Computed values

Task: estimate the harmonic transition-state theory on rev-vdW-DF2 result for the surface reaction AlH(CH₃)₂* → Al(CH₃)₂* + H* on aluminum-terminated Al₃Ti(110) precovered with 3.6 CH₃CH(CH₃)O/nm² (slab cell with a surface area of 1.4 nm²) (remark: this method missed its lab check on clean surfaces' barriers; the layer rearranges into a higher form than its reference, and a lower one may exist; the barrier may be too low, as DFT didn't follow the whole path).
Answer: log10 γ (reaction probability per gas-phase collision with the surface, no blocking by the layer, 300 °C) -6.0

Task: estimate the harmonic transition-state theory on optB88-vdW//rev-vdW-DF2 result for the reaction Si3H8* → SiH3SiH2SiH2* + H* on Ni/Si-terminated NiSi(111) precovered with 2.6 PF3 per nm² (1.16 nm² cell) (remark: the same calculation in rev-vdW-DF2 missed its lab check on clean surfaces' barriers; any barrier to entering the layer is left out).
Answer: log10 γ (reaction probability per gas-phase collision with the surface, no blocking by the layer, 300 °C) -2.2

Q: What does harmonic transition-state theory on optB88-vdW//rev-vdW-DF2 give for the reaction IrCl(CO)3* → IrCl(CO)2* + CO* on Al/Ir-terminated IrAl(110) precovered with 3.9 C2H5 per nm² (1.02 nm² cell) (remark: the same calculation in rev-vdW-DF2 missed its lab check on clean surfaces' barriers; any barrier to entering the layer is left out; may be too fast, as any rise to the separated fragments isn't counted)?
A: The log10 γ (reaction probability per gas-phase collision with the surface, no blocking by the layer, 300 °C) is 0.0.

Q: What does harmonic transition-state theory on RPBE//rev-vdW-DF2 give for O loss from adsorbed HCHO to give CH₂* and O* on Mo(110) after preadsorption of 2.3 C5H5 per nm² (slab cell with a surface area of 1.75 nm²) (remark: any barrier to entering the layer is left out)?
A: The log10 γ (reaction probability per gas-phase collision with the surface, no blocking by the layer, 300 °C) is 0.0.

Task: estimate the harmonic transition-state theory on RPBE//rev-vdW-DF2 result for the surface reaction SiH₄* → SiH₃* + H* on silicon-terminated NbSi₂(10-12) precovered with 3.9 N(CH₃)₂/nm² (slab cell with a surface area of 1.53 nm²) (remark: the layer rearranges into a higher form than its reference, and a lower one may exist; any barrier to entering the layer is left out).
Answer: log10 γ (reaction probability per gas-phase collision with the surface, no blocking by the layer, 300 °C) -8.7

Task: estimate the harmonic transition-state theory on r2SCAN+rVV10//rev-vdW-DF2 result for decomposition of AlI₃* to AlI₂* + I* on Al/Rh-terminated RhAl(110) preloaded with 4.9 I/nm² (slab cell with a surface area of 1.01 nm²) (remark: the same calculation in rev-vdW-DF2 missed its lab check on clean surfaces' barriers; the barrier may be too high, as the path starts above the reactants' lowest state; any barrier to entering the layer is left out; no saddle, and the path may rise further; may be too fast, as any rise to the separated fragments isn't counted).
Answer: log10 γ (reaction probability per gas-phase collision with the surface, no blocking by the layer, 300 °C) -2.6

Task: estimate the harmonic transition-state theory on rev-vdW-DF2 result for the reaction BH3* → BH2* + H* on Rh(211) precovered with 1.7 acac per nm² (1.78 nm² cell, acac: acetylacetonate) (remark: this method missed its lab check on clean surfaces' barriers; any barrier to entering the layer is left out).
Answer: log10 γ (reaction probability per gas-phase collision with the surface, no blocking by the layer, 300 °C) 0.0

Q: What does harmonic transition-state theory on optB88-vdW//rev-vdW-DF2 give for the reaction Ru(PhEt)(chd)* → Ru(chd)* + PhEt* on Ru(10-15) precovered with 1.2 PhEt per nm² (1.69 nm² cell, PhEt: ethylbenzene, chd: 1,3-cyclohexadiene) (remark: the same calculation in rev-vdW-DF2 missed its lab check on clean surfaces' barriers; the saddle has no imaginary mode on a rigid slab; may be too fast, as any rise to the separated fragments isn't counted)?
A: The log10 γ (reaction probability per gas-phase collision with the surface, no blocking by the layer, 300 °C) is 0.0.

Task: estimate the harmonic transition-state theory on RPBE//rev-vdW-DF2 result for Ir(hfac)(CO)₂(ads) → Ir(hfac)(CO)(ads) + CO(ads) on Ir(211) bearing 4.4 Al atoms per square nanometre (1.82 nm² cell, hfac: hexafluoroacetylacetonate) (remark: may be too fast, as any rise to the separated fragments isn't counted).
Answer: log10 of the reactive uptake coefficient per gas-surface collision at T = 300 °C 0.0

Task: estimate the harmonic transition-state theory on r2SCAN+rVV10//rev-vdW-DF2 result for the surface step HCl_ads → Cl_ads + H_ads on Mo₃Si(110) (Si-terminated) with 11.8 N per nm² preadsorbed (slab cell with a surface area of 1.35 nm²) (remark: the same calculation in rev-vdW-DF2 missed its lab check on clean surfaces' barriers; the layer has a lower arrangement that the search missed; the surface itself rearranges; counts from the reactant's rearranged layer; the top may be too high, as its layer is in a higher form than the reactant's; may include a further rebuilding of the surface; the barrier may be far too high, as the top wasn't joined to the reactant; any barrier to entering the layer is left out; no saddle, as the path falls straight to the products).
Answer: log10 γ (reaction probability per gas-phase collision with the surface, no blocking by the layer, 300 °C) -2.4

Task: estimate the harmonic transition-state theory on RPBE//rev-vdW-DF2 result for SiHCl₃(ads) → SiCl₃(ads) + H(ads) on CoSi₂(111) (Si termination, Si precoverage 16.1 nm⁻²) (slab cell with a surface area of 1.12 nm²) (remark: may be too fast, as any rise to the separated fragments isn't counted).
Answer: log10 of the reactive uptake coefficient per gas-surface collision at T = 300 °C -12.5

Q: What does harmonic transition-state theory on optB88-vdW//rev-vdW-DF2 give for the reaction Ru(Me-amd)2(CO)2* → Ru(CH3NC(CH3)NCH2)(Me-amd)(CO)2* + H* on Al-terminated RuAl(100) precovered with 2.5 CH3 per nm² (1.61 nm² cell, Me-amd: N,N'-dimethylacetamidinate) (remark: the same calculation in rev-vdW-DF2 missed its lab check on clean surfaces' barriers; the barrier may be far too high, as the path may not begin at the reactant's lowest pose; any barrier to entering the layer is left out; may be too fast, as any rise to the separated fragments isn't counted)?
A: The log10 γ (reaction probability per gas-phase collision with the surface, no blocking by the layer, 300 °C) is 0.0.

Task: estimate the harmonic transition-state theory on optB88-vdW//rev-vdW-DF2 result for Cl transfer to the surface (MoCl₅* → MoCl₄* + Cl*) on the Si-terminated (112) slab of tetragonal MoSi₂ with a preadsorbed I layer of 5.6 atoms nm⁻² (slab cell with a surface area of 1.24 nm²) (remark: the same calculation in rev-vdW-DF2 missed its lab check on clean surfaces' barriers; the surface itself rearranges; the layer rearranges into a higher form than its reference, and a lower one may exist; the search may have missed a lower arrangement of the layer; any barrier to entering the layer is left out).
Answer: log10 γ (reaction probability per gas-phase collision with the surface, no blocking by the layer, 300 °C) 0.0

Task: estimate the harmonic transition-state theory on optB88-vdW//rev-vdW-DF2 result for the reaction CoCp(CO)2* → CoCp(CO)* + CO* on Co/Si-terminated CoSi(100) precovered with 6.4 Cl per nm² (1.56 nm² cell) (remark: the same calculation in rev-vdW-DF2 missed its lab check on clean surfaces' barriers; the barrier may be too high, as the path starts above the reactants' lowest state; any barrier to entering the layer is left out; may be too fast, as any rise to the separated fragments isn't counted).
Answer: log10 γ (reaction probability per gas-phase collision with the surface, no blocking by the layer, 300 °C) -3.4

Task: estimate the harmonic transition-state theory on r2SCAN+rVV10//rev-vdW-DF2 result for the reaction Ni(dmap)2* → Ni(dmap)* + dmap* on Al/Ni-terminated NiAl(110) precovered with 4.9 C2H5 per nm² (1.64 nm² cell, dmap: 1-dimethylamino-2-propoxide) (remark: the same calculation in rev-vdW-DF2 missed its lab check on clean surfaces' barriers; the layer rearranges into a higher form than its reference, and a lower one may exist; any barrier to entering the layer is left out; the saddle is mainly another motion than the bond's breaking; may be too fast, as any rise to the separated fragments isn't counted; DFT didn't follow the whole path).
Answer: log10 γ (reaction probability per gas-phase collision with the surface, no blocking by the layer, 300 °C) -4.4

Task: estimate the harmonic transition-state theory on RPBE//rev-vdW-DF2 result for Cl loss from adsorbed AlCl₃ to give AlCl₂* and Cl* on the Al/Co termination of CoAl(110) after preadsorption of 6.6 CO/nm² (slab cell with a surface area of 0.91 nm²) (remark: the saddle has no imaginary mode on a rigid slab; the layer rearranges into a higher form than its reference, and a lower one may exist; may be too fast, as any rise to the separated fragments isn't counted).
Answer: log10 γ (reaction probability per gas-phase collision with the surface, no blocking by the layer, 300 °C) -18.9

Q: What does harmonic transition-state theory on RPBE//rev-vdW-DF2 give for the dissociation of adsorbed AlI₃ into adsorbed AlI₂ and I on the Ta-covered, Al-terminated Al₃Ta(110) surface (17.9 Ta nm⁻²) (slab cell with a surface area of 1.4 nm²) (remark: may be too fast, as any rise to the separated fragments isn't counted; further bonds break past the saddle)?
A: The log10 of the reactive uptake coefficient per gas-surface collision at T = 300 °C is 0.0.

Q: What does harmonic transition-state theory on RPBE//rev-vdW-DF2 give for the reaction Co(CH2CHCH2)(CO)3* → Co(CO)3* + CH2CHCH2* on Co(0001) (remark: it probably has a faster way to split)?
A: The log10 of the reactive uptake coefficient per gas-surface collision at T = 300 °C is -4.6.

Task: estimate the harmonic transition-state theory on rev-vdW-DF2 result for the reaction H2* → 2 H* on Al-terminated γ-TiAl(110) precovered with 7.3 I per nm² (slab cell with a surface area of 1.37 nm²) (remark: this method missed its lab check on clean surfaces' barriers; the surface itself rearranges; counts from the reactant's rearranged layer; the search may have missed a lower arrangement of the layer; may include a further rebuilding of the surface; the saddle is mainly another motion than the bond's breaking).
Answer: log10 γ (reaction probability per gas-phase collision with the surface, no blocking by the layer, 300 °C) -8.5

Task: estimate the harmonic transition-state theory on RPBE//rev-vdW-DF2 result for the reaction SiH2I2* → SiHI2* + H* on Si-terminated tetragonal WSi2(112) precovered with 5.6 I per nm² (1.24 nm² cell) (remark: the layer has a lower arrangement that the search missed; the barrier may be too high, as the path starts above the reactants' lowest state; the surface itself rearranges; the layer rearranges into a higher form than its reference, and a lower one may exist; may include a further rebuilding of the surface; a lower path, on which other bonds change too, may exist).
Answer: log10 γ (reaction probability per gas-phase collision with the surface, no blocking by the layer, 300 °C) -37.5

Task: estimate the harmonic transition-state theory on RPBE//rev-vdW-DF2 result for H abstraction from cod, Cu(hfac)(cod)* → Cu(cyclo[CCH₂CH₂CHCHCH₂CH₂CH])(hfac)* + H*, on C₂H₅-covered (3.8 nm⁻²) θ-CuAl₂(001) terminated by Al (1.83 nm² cell, cod: 1,5-cyclooctadiene, hfac: hexafluoroacetylacetonate) (remark: the barrier may be too high, as the path starts above the reactants' lowest state; the surface itself rearranges; the layer rearranges into a higher form than its reference, and a lower one may exist; may be too fast, as any rise to the separated fragments isn't counted).
Answer: log10 γ (reaction probability per gas-phase collision with the surface, no blocking by the layer, 300 °C) -35.0